DFT results

We ran PBEsol on NiAu₄Sn₁₀ (space group R3̄m) and found that its lowest zone-center optical phonon frequency (negative if imaginary) is 17.62 cm^-1.
When BaMg₂AgGa (space group I4mm) is calculated with PBEsol, the lowest zone-center optical phonon frequency (negative if imaginary) is 82.68 cm^-1.
We ran PET-OMat-S (machine-learned potential) on LaYCo₂ (space group Amm2) and found that its lowest zone-center optical phonon frequency (negative if imaginary) is 79.03 cm^-1.
We ran PET-OMAD-S (machine-learned potential) on Pd₂AuSi₄ (space group R3̄m) and found that its lowest zone-center optical phonon frequency (negative if imaginary) is 31.17 cm^-1.